{"formula": "isolated F⁰–Si⁰ atom pair", "case": "pair energy minus the sum of the isolated-atom energies, lowest state found", "xc": "scalar-relativistic ωB97M-V", "remark": "not checked against measurements", "interaction energy (0.8 Å apart) [eV]": 73.58, "interaction energy (0.9 Å apart) [eV]": 38.32, "interaction energy (1 Å apart) [eV]": 18.02, "interaction energy (1.1 Å apart) [eV]": 6.503, "interaction energy (1.2 Å apart) [eV]": 0.078, "interaction energy (1.3 Å apart) [eV]": -3.403}
{"formula": "Σ3 (112)[1-10] symmetric tilt grain boundary in fcc Rh", "xc": "RPBE", "remark": "the same calculation in r2SCAN missed its lab check", "grain boundary energy [J/m²]": 0.883}
{"formula": "clean W(110)", "case": "reaction Mo(NMe2)4 → Mo(NMe2)3* + NMe2* (Mo(NMe2)4 = tetrakis(dimethylamido)molybdenum) at a full inhibitor layer of acetylacetone (enol) (bound by Hacac → C5H7O2* + ½ H2; 2.7 per nm²), cell footprint 1.48 nm², gas pressure set to 10 Pa", "xc": "transition-state theory on rev-vdW-DF2//r²SCAN+rVV10", "remark": "not checked against measurements; a structure isn't fully relaxed; from a constrained structure, not a true saddle; its electronic state is in doubt; the inhibitors move aside, over an unknown barrier; with estimated vibrations", "log10 of the rate constant of the reaction from the adsorbed state in s⁻¹ (250 °C)": -47.4}
{"formula": "CH₃N(CH₂)CH₃* + O* → CH₃N(CH)CH₃* + OH* step on the (0001) surface of Ru", "xc": "optB88-vdW//rev-vdW-DF2", "remark": "not checked against measurements", "reaction energy (each species adsorbed separately) [eV]": 0.49}
{"formula": "hydroxylated monoclinic HfO2(001), with 7.6 bridging OH per nm²", "case": "reaction O-H* + TaCl5 → O-TaCl4* + HCl (first ligand exchange), 1.06 nm² cell", "xc": "rev-vdW-DF2//r²SCAN+rVV10", "remark": "not checked against measurements", "adsorption energy before reaction (negative if bound) [eV]": -1.84, "reaction energy (from the separated reactants to the separated products, at the best site found) [eV]": -1.63}
{"formula": "reaction NO* → N* + O* on Sc/Si-terminated ScSi(010) (axes c < a < b)", "xc": "harmonic transition-state theory on rev-vdW-DF2", "remark": "this method missed its lab check on barriers", "log10 of the forward rate constant in s⁻¹ (200 °C)": 12.9, "log10 of the forward rate constant in s⁻¹ (300 °C)": 12.9, "log10 of the forward rate constant in s⁻¹ (400 °C)": 12.9}
{"formula": "cubic Mo", "sg": "Im-3m, #229", "case": "Pd_Mo at the (112) CTB", "xc": "RPBE on r²SCAN geometries", "remark": "not checked against measurements", "segregation energy (on the site nearest the fault plane, negative if bound) [eV]": -0.423, "segregation energy (on the lowest site near the fault, negative if bound) [eV]": -0.502}
{"formula": "free-standing (001) slab of monoclinic (P21/c) ZrO₂ with 5 cation layers", "case": "zero adsorbate coverage", "xc": "one-shot HSE06 on r²SCAN+rVV10 orbitals and geometries", "remark": "this method missed its lab check; the k-mesh can miss a band edge", "ionisation energy (from the bulk band edge, mean of both faces) [eV]": 8.35}
{"formula": "F⁻-promoted aqueous Si-Si hydrolysis in Si(OH)₃-SiH₃ (Si cluster model)", "case": "extra explicit waters: 3, etchant: 1 M, mechanism: associative", "xc": "ωB97M-V/SMD//B3LYP-D4", "remark": "this method missed its lab check", "Gibbs energy barrier at 25 °C (largest rise from the reactants or any minimum reached first) [kJ/mol]": 71.9, "log10 of the Eyring rate per bond in s⁻¹ (25 °C, 1 mol/L of etchant)": 0.2, "log10 of the second-order Eyring rate constant per bond in L mol⁻¹ s⁻¹ (25 °C, dilute limit)": 0.2}
{"formula": "non-crystalline InGaZnO₄", "case": "O atom (bonded to 1 In and 2 Zn; 3.81 Å from the defect) at an O vacancy holding one H (charge -1; as H on metal; the missing O was bonded to 2 Ga and 1 Zn; nearest metals Zn at 1.6 Å, Ga at 1.8 Å, Ga at 1.9 Å, Zn at 3.2 Å and In at 3.3 Å)", "xc": "LAK on r²SCAN geometries", "remark": "such values missed their lab check; a learned potential made the glass; it may ionize in a larger cell; metals trap two of the electrons, and in HSE06 such forms are almost never as stable as charge +1", "quadrupole coupling C_Q of ¹⁷O [MHz]": 2.38}
{"formula": "polar orthorhombic (Pca21) HfO2 with uncompensated vacancies on 1.56% of the O sites", "case": "(111) film at -2% biaxial strain, Hf32O63 cell", "xc": "r²SCAN+rVV10", "remark": "not checked against measurements", "lattice constant a [Å]": 5.180, "lattice constant b [Å]": 4.979, "lattice constant c [Å]": 5.002}
{"formula": "(431) twin boundary in θ-CuAl2", "xc": "RPBE", "remark": "not checked against measurements", "grain boundary energy [J/m²]": 0.417}
{"formula": "a free-standing (011) film of 5 cation layers cut from monoclinic (P21/c) Hf0.5Zr0.5O2", "case": "Hf and Zr in alternate planes, bare", "xc": "r²SCAN+rVV10", "remark": "not checked against measurements", "mean bond length of O bound to 2 cations (at the face with the higher vacuum level) [Å]": 2.00, "mean Bader charge of O bound to 2 cations (at the face with the higher vacuum level) [e]": -1.25, "mean bond length of O bound to 3 cations (at the face with the higher vacuum level) [Å]": 2.20, "mean Bader charge of O bound to 3 cations (at the face with the higher vacuum level) [e]": -1.33}
{"formula": "the gas-phase dissociative ionization e⁻ + RhH(CO) → RhH + CO⁺ + 2 e⁻", "xc": "PBE0-D3(BJ)//ωB97X-D3(BJ)", "remark": "not checked against measurements", "thermochemical threshold energy at 0 K [eV]": 16.07}
{"formula": "W native oxide, modeled as a-WO₃ with 4.1 OH/nm²", "case": "tetrakis(dimethylamido)hafnium adsorbed on a full inhibitor layer of (dimethylamino)trimethylsilane (bound by SiMe3(NMe2) + H* → SiC3H9* + C2H7N; 2.7 per nm²), cell footprint 1.46 nm²", "xc": "optB88-vdW//r²SCAN+rVV10", "remark": "not checked against measurements; one patch of a glass that a learned potential made", "molecular adsorption energy (negative if bound) [eV]": -0.92}
{"formula": "4H-SiC", "sg": "P6₃mc, #186", "case": "complex of B incorporated on the C sublattice and B incorporated on the Si sublattice (B_C–B_Si), 4H polytype, charge -1, spin 1/2, on the hexagonal site of Si and the quasi-cubic site of C, about Cs symmetry, nucleus: Si with 3 C at 1.89 to 1.91 Å and 1 B at 1.94 Å, 1.94 Å from the atom with the most spin", "xc": "HSE06", "remark": "the isotropic part lacks core polarization", "isotropic ²⁹Si hyperfine coupling a [MHz]": 14.2, "axial ²⁹Si hyperfine coupling b (A∥ = a + 2b) [MHz]": -0.93}
{"formula": "gaseous AlCl2(OPh)", "case": "name: dichloro(phenoxo)aluminium", "xc": "binary-encounter-Bethe (BEB) theory on Hartree-Fock orbitals with an ωB97M-V threshold", "remark": "not checked against measurements", "electron-impact ionization rate coefficient (Maxwellian electrons, kT = 2 eV) [m³/s]": 5.9e-16, "electron-impact ionization rate coefficient (Maxwellian electrons, kT = 3 eV) [m³/s]": 4.4e-15, "electron-impact ionization rate coefficient (Maxwellian electrons, kT = 5 eV) [m³/s]": 2.8e-14, "electron-impact ionization rate coefficient (Maxwellian electrons, kT = 10 eV) [m³/s]": 1.4e-13}
{"formula": "the gas-phase dissociative electron attachment e⁻ + CF2ClI → CF2I⁻ + Cl", "xc": "B2GP-PLYP-D3(BJ)//ωB97X-D3(BJ)", "remark": "not checked against measurements", "thermochemical threshold energy at 0 K [eV]": 0.89}
{"formula": "amorphous SiO₂ with 4.1 OH/nm²", "case": "reaction O-H* + MoCl5 → O-MoCl4* + HCl at a full inhibitor layer of bis(dimethylamino)dimethylsilane (bound by SiMe2(NMe2)2 + H* → SiC4H12N* + C2H7N; 2.1 per nm²), cell footprint 1.45 nm², gas pressure set to 10 Pa", "xc": "transition-state theory on optB88-vdW//r²SCAN+rVV10", "remark": "not checked against measurements; one patch of a glass that a learned potential made; the slab has a lower form; with estimated vibrations", "Arrhenius activation energy of the reaction from the adsorbed state (400 °C) [eV]": 1.17, "log10 of the rate constant of the reaction from the adsorbed state in s⁻¹ (400 °C)": 4.5, "log10 of the reverse rate constant in s⁻¹ (400 °C)": 10.3, "log10 of the reaction probability per collision (400 °C)": -6.3}
{"formula": "outward migration of carbon at Nb(110)", "case": "carbon at 1.6 atoms per nm², moving from its lowest energy minimum at depths of 2.15 to 4.3 Å to its lowest at depths up to 2.15 Å", "xc": "BEEF-vdW + harmonic transition-state theory on rescaled rev-vdW-DF2 geometries and vibrations", "log10 of the rate constant in s⁻¹ (200 °C)": -5.0, "log10 of the rate constant in s⁻¹ (300 °C)": -1.8, "log10 of the rate constant in s⁻¹ (400 °C)": 0.4}
{"formula": "monoclinic Ga₂O₃", "case": "P incorporated on the O sublattice (P_O), 3-fold O site (bonded to 2 tetrahedral Ga), q = +1, off-site P, without phonon–carrier scattering, orientational average", "xc": "HSE06 (partly with r²SCAN force constants) + T-matrix and Boltzmann transport", "remark": "the same calculation in r2SCAN missed its lab check on dopants that give free carriers; the defect's scattering is probably a little low", "lattice thermal conductivity at 300 K (1e17 defects/cm³) [W/(m K)]": 16.2, "lattice thermal conductivity at 300 K (1e18 defects/cm³) [W/(m K)]": 16.2, "lattice thermal conductivity at 300 K (1e19 defects/cm³) [W/(m K)]": 15.8, "lattice thermal conductivity at 300 K (1e20 defects/cm³) [W/(m K)]": 13.2, "lattice thermal conductivity at 300 K (1e21 defects/cm³) [W/(m K)]": 7.90}
{"formula": "gas-phase dissociative electron attachment e⁻ + ZnEt2(py) → ZnEt(py)⁻ (as loosely held pieces) + C2H5", "case": "py: pyridine", "xc": "ωB97M-V//ωB97X-D3(BJ)", "remark": "not checked against measurements", "thermochemical threshold energy at 0 K [eV]": 2.15}
{"formula": "gas-phase DI process e⁻ + TiCl(OH)₂ → 2e⁻ + TiCl(OH)⁺ + OH", "xc": "PBE0-D3(BJ)//ωB97X-D3(BJ)", "remark": "not checked against measurements", "thermochemical threshold energy at 0 K [eV]": 12.32}
{"formula": "gaseous disilazane⁺", "case": "doublet, cation of: disilazane", "xc": "ωB97X-D3(BJ)", "zero-point energy [eV]": 1.776}
{"formula": "gas-phase DI process e⁻ + SnCl(NH₂)₂ → 2e⁻ + SnCl(NH₂)⁺ + NH₂", "xc": "r²SCAN-D4//ωB97X-D3(BJ)", "remark": "not checked against measurements", "thermochemical threshold energy at 0 K [eV]": 10.17}
{"formula": "gaseous Ga(acac)⁺", "case": "doublet, cation of: (acetylacetonato)gallium", "xc": "ωB97X-D3(BJ)", "Hirshfeld charge on the Ga atom [e]": 0.77, "Hirshfeld charge on the acetylacetonato ligand [e]": 0.23, "Hirshfeld spin population on the Ga atom": 0.84, "Hirshfeld spin population on the acetylacetonato ligand": 0.16}
{"formula": "orthorhombic ScPdGa", "sg": "Pnma, #62", "case": "r2SCAN-relaxed structure, b < a < c", "xc": "LAK + Boltzmann transport with a constant relaxation time", "remark": "the same calculation in r2SCAN missed its lab check on Hall coefficients for a constant mean free path; a component's sign depends on the scattering that is assumed; so anisotropic that a polycrystal's value can lie far from the mean", "ordinary weak-field Hall coefficient at 295 K (negative if electron-like) (field along a) [×10⁻¹⁰ m³/C]": 5.14, "ordinary weak-field Hall coefficient at 295 K (negative if electron-like) (field along b) [×10⁻¹⁰ m³/C]": 1.18, "ordinary weak-field Hall coefficient at 295 K (negative if electron-like) (field along c) [×10⁻¹⁰ m³/C]": 0.764, "ordinary weak-field Hall coefficient at 295 K (negative if electron-like) (averaged over directions) [×10⁻¹⁰ m³/C]": 2.36}
{"formula": "the reaction CH3C(CH2)C(CH3)CH3* → dmbd* + H* on Al-terminated RuAl(100)", "case": "dmbd: 2,3-dimethylbutadiene", "xc": "r²SCAN+rVV10//rev-vdW-DF2", "remark": "the same calculation in rev-vdW-DF2 missed its lab check", "activation barrier from the adsorbed reactant [eV]": 1.20}
{"formula": "the reaction C2H2* + O* → CHC* + OH* on Cu(111)", "xc": "r²SCAN+rVV10//rev-vdW-DF2", "remark": "not checked against measurements", "reaction energy (each species adsorbed separately) [eV]": 0.02}
{"formula": "gaseous TiF4(PMe3)", "case": "name: tetrafluoro(trimethylphosphine)titanium", "xc": "ωB97M-V without VV10//ωB97X-D3(BJ)", "remark": "not checked against measurements", "mean static electronic polarizability [Å³]": 14.8}
{"formula": "cleavage of the In–Sb bond by H₃PO₄ in water for the In(OH)₂(H₂O)-SbH₂ cluster model of InSb", "case": "3 additional explicit H₂O, etchant at 1 mol L⁻¹, path starting with binding of the new group at the metal center", "xc": "r²SCAN-D4/SMD//B3LYP-D4", "remark": "this method missed its lab check; includes the metal's uptake of water; the metal may hold too few waters", "Gibbs energy of the product complex relative to the separated reactants (25 °C) [kJ/mol]": 8.1}
{"formula": "Ta(NH)Cl₄(ads) → TaCl₄(ads) + NH(ads) on ε-TaN(10-11) (N termination)", "xc": "harmonic transition-state theory on RPBE//rev-vdW-DF2", "remark": "the barrier may be far too high, as the path may not begin at the reactant's lowest pose", "log10 of the backward rate constant in s⁻¹ (300 °C, per site at unit coverages)": -3.1}